We ran LAK on r2SCAN geometries on an In atom (neighbours O at 2.09, 2.10, 2.12, 2.13 and 2.22 Å; nearest metal Zn at 2.91 Å; 5.07 Å from the defect) at an O vacancy holding one H (charge 0; as H on metal; the missing O was bonded to 1 Ga and 2 Zn; nearest metals Ga at 1.9 Å, Zn at 1.9 Å, Zn at 2.2 Å, Zn at 3.4 Å and Ga at 3.8 Å) in InGaZnO$_4$ in the amorphous phase (remark: not checked against measurements; a learned potential made the glass; it may ionize in a larger cell; the isotropic part lacks core polarization; this form is never the stable one in HSE06) and found that its isotropic ¹¹⁵In hyperfine coupling is 184 MHz, its principal ¹¹⁵In hyperfine value (smallest in size) is 181 MHz, its principal ¹¹⁵In hyperfine value (middle in size) is 181 MHz and its principal ¹¹⁵In hyperfine value (largest in size) is 191 MHz.

We ran DD-PBE0 on HSE06 geometries on the H–Mg complex (H$_\text{i}$–Mg$_\text{Al}$) in θ-alumina (charge -1, spin 1/2, on the Al site with 6 O at a mean 1.93 Å, about C1 symmetry, nucleus: O with 1 H at 1.43 Å, 2 Al at 1.75 to 1.87 Å and 1 Mg at 2.06 Å, 1.43 Å from the atom with the most spin) (remark: this charge is never the stable one) and found that its isotropic ¹⁷O hyperfine coupling a is -180 MHz, its axial ¹⁷O hyperfine coupling b (A∥ = a + 2b) is -35.4 MHz, its quadrupole coupling eQVzz/h of ¹⁷O is 2.57 MHz and its net spin on the atom (in its Voronoi cell) is 0.218 electrons.

We ran PBEsol on r2SCAN geometries on Na diffusion via vacancies in Mo$_3$Al [Pm$\bar{3}$n] (replacing molybdenum, with a molybdenum-site vacancy as its partner) (remark: not checked against measurements; an upper bound; activation energies built on it missed their lab check) and found that its migration barrier (along [010]) is 4.00 eV, its upper bound on the migration barrier (in all three dimensions) is 4.61 eV and its top of the highest hop in which the guest moves (above the lowest guest-vacancy pair) is 2.13 eV.

When a Zn atom (bonded to 3 O; 3.34 Å from the defect) at an O vacancy (charge +2; the missing O was bonded to 2 In, 1 Ga and 1 Zn; nearest metals Zn at 2.2 Å, In at 2.3 Å, In at 2.3 Å, Ga at 2.9 Å and Ga at 3.2 Å) in amorphous 1:3:2 indium-gallium-zinc oxide is calculated with r²SCAN (remark: not checked against measurements; a learned potential made the glass; without the cell's charged background, about 0.2 eV higher per unit of positive charge; with the core hole its sign may differ), the initial-state Zn 1s binding-energy shift (relative to its element's mean in the defect-free film) is 0.86 eV and the initial-state Zn 1s binding-energy shift (relative to the same atom without the defect) is 0.09 eV.

When Y incorporated on the Ge sublattice (YGe) in α-quartz germanium dioxide [P3$_1$21] (charge +1, spin 1, about C1 symmetry, nucleus: O with 2 Ge at 1.75 to 1.76 Å, 5.36 Å from the atom with the most spin) is calculated with DD-PBE0 on HSE06 geometries (remark: a lower, rearranged state exists; the ground state is unsure), the isotropic ¹⁷O hyperfine coupling a is -7.39 MHz, the axial ¹⁷O hyperfine coupling b (A∥ = a + 2b) is -1.94 MHz, the quadrupole coupling eQVzz/h of ¹⁷O is -7.38 MHz and the net spin on the atom (in its Voronoi cell) is 0.020 electrons.

When the mean spectrum of 8 random O atoms in amorphous In-Ga-Zn oxide (In:Ga:Zn = 3:2:1) (defect-free, quenched sample 6, 1 eV broadening, energy scale calibrated to ZnO's measured peak) is calculated with r2SCAN with a full core hole (remark: such values missed their lab check; a learned potential made the glass), the onset of the O K-edge absorption (where the cross-section reaches 0.25 Mb) is 531.70 eV, the centroid of the O K-edge absorption (over 528 to 548 eV) is 538.50 eV and the peak energy of the O K-edge absorption (the only peak) is 533.4 eV.

We ran binary-encounter-Bethe (BEB) theory on G0W0 levels//ωB97X-D3(BJ) on gaseous MoCl4(NMe2) (name: tetrachloro(dimethylamido)molybdenum) (remark: not checked against measurements) and found that its total electron-impact ionization cross section at 70 eV is 27.5 Å², its total electron-impact ionization cross section at 100 eV is 26.4 Å², its total electron-impact ionization cross section at 200 eV is 20.6 Å², its total electron-impact ionization cross section at 500 eV is 11.9 Å² and its total electron-impact ionization cross section at 1000 eV is 7.15 Å².

When the band of the rock of CH3 bonded to N (mixed with the N-C stretch of CH2 bonded to C and N; N-C stretch of CH3 bonded to N; the 2nd highest in wavenumber of 3 such; 6 modes per cell) at the reacting site after the step Hf(NEtMe)4 → Hf(NEtMe)3* + NEtMe* on bare β-Si3N4(0001) (1.5 nm² cell) is calculated with r2SCAN+rVV10 (remark: not checked against measurements; the product may have lower forms), the infrared intensity (per cell, field normal to the surface) is 4.2 km/mol.